Simulation summary

Crystal & Case & Functional & Remark & Oxygen-17 quadrupolar coupling C_Q [MHz] \\
\hline
amorphous InGaZnO$_4$ with a low mass density of 4.75 g cm⁻³ & O atom (bonded to 2 In, 1 Ga and 1 Zn at 1.85 to 2.26 Å), pristine structure from quench run 8 & r2SCAN with semicore states & such values missed their lab check; a learned potential made the glass & 3.51 \\